tetragonal V3Se2 in I4/mmm by HSE06+D3(BJ) => formation enthalpy -0.64 eV atom⁻¹
orthorhombic CuCs3FrBr3 in Amm2 by DFT-r2SCAN => formation enthalpy -1.42 eV atom⁻¹
KRbTl2O2 in Cm by r2SCAN+D3(BJ)-ATM => formation enthalpy -1.11 eV atom⁻¹
rhombohedral barium titanate by revTPSS (remark: doubtful: it includes the strain energy of another functional's geometry) => formation enthalpy -3.18 eV atom⁻¹; vs lab value: BaTiO3 (P4mm): formation enthalpy -1659.8 kJ/mol, or -3.4405 eV/atom (298 K)
cubic GaLa3C in Pm-3m by DFT-r2SCAN => formation enthalpy -0.40 eV atom⁻¹
TiTaIr2 in Pm by DFT-r2SCAN => formation enthalpy -0.78 eV atom⁻¹
cubic RhRuTi2 in Fm-3m by DFT-HSE06 (remark: doubtful: it includes the strain energy of another functional's geometry) => formation enthalpy -0.92 eV atom⁻¹
monoclinic VHfAgO5 in C2/c by DFT-HSE06 => formation enthalpy -2.51 eV atom⁻¹
tetragonal GaZnZrHf in I-4m2 by PET-OMAD-S (machine-learned potential) => formation enthalpy -0.41 eV atom⁻¹
LiSrSb in P4/nmm by DFT-PBEsol => formation enthalpy -0.97 eV atom⁻¹
tetragonal NbSrO3 by SevenNet-0 (machine-learned potential) => formation enthalpy -2.79 eV atom⁻¹
tetragonal AlGa2Zr in I-4m2 by SCAN+rVV10 => formation enthalpy -0.59 eV atom⁻¹
tetragonal Al2PtRh in P4/mmm by optPBE-vdW => formation enthalpy -1.00 eV atom⁻¹
rhombohedral HfMnF6 in R-3 by rev-vdW-DF2 (remark: doubtful: it includes the strain energy of another functional's geometry) => formation enthalpy -3.35 eV atom⁻¹
tetragonal Cu2PtMg3 in P4/mmm by MACE-MPA-0 (machine-learned potential) => formation enthalpy -0.35 eV atom⁻¹
cubic V8N in Fm-3m by optB86b-vdW (remark: doubtful: it includes the strain energy of another functional's geometry) => formation enthalpy -0.17 eV atom⁻¹